DFT results

| compound | space group | case | theory | remark | result |
|---|---|---|---|---|---|
| Al₃Ru₂ | I4/mmm | uniaxially strained by +1.5% along [100] | DFT-PBEsol | - | cell volume per atom 13.5 Å^3/atom |
| C₈H₄N₂Se₂ | P2₁/c | - | r2SCAN+D3(BJ) | doubtful | electron band mass 3.99 m_0 |
| Zn₂HgMgTe₄ | Amm2 | biaxial ε∥ = +2%, (010) plane | DFT-HSE06 | - | theoretical smallest direct gap 1.175 eV; strain energy per atom 6.045 meV per atom; average in-plane stress (tensile positive) 1.563 GPa |
| Ga₅NPAs₃ | Cm | at a pressure of 6 GPa | GAM | - | theoretical electronic band gap 0.35 eV |
| GaAl₅PAs₂Sb₃ | Cm | - | DFT-r2SCAN | - | enthalpy of formation -0.40 eV/atom |
| TiSeS₄ | P2/m | biaxial ε∥ = -2.4%, (100) plane | HSE06+D3 | - | theoretical electronic band gap 1.09 eV |
| tantalum arsenide | I4₁md | +2% strain along the [100] axis, no transverse cell relaxation | DFT-r2SCAN | - | avg. NN distance rNN 2.626 angstrom; distance from arsenic to the closest atom in its first coordination shell 2.620 angstrom; first-shell As bond distance (max.) 2.640 angstrom |
| PbB₂Se₄ | I422 | - | DFT-HSE06 | - | electron band mass 0.35 m_0 |
| ZnCo₂W | P4/mmm | biaxial ε∥ = -1.6%, (001) plane | DFT-PBEsol | - | density of states N(E) averaged over approximately EF ± 0.2 eV 0.747 states/eV per atom; Fermi velocity averaged over the Fermi surface 3.853 10⁵ m/s; strain energy per atom 6.119 meV per atom; average in-plane stress (tensile positive) -5.044 GPa |
| GaAl₃Ni₄Mn₄Nb₄ | P4̄3m | - | MACE-MPA-0 (machine-learned potential) | - | enthalpy of formation -0.26 eV/atom |
| ZrHfSr₂Sb₄ | P2/m | - | PET-MAD-S 1.6 (machine-learned potential) | - | lowest optical-branch frequency at the BZ center (negative for an imaginary mode) 21.85 cm^-1 |
| C6H16Al2Cl4N2 | P-1 | at 1 GPa | rVV10 | - | hole effective mass mh* harmonically averaged over directions 2.507 m_0 |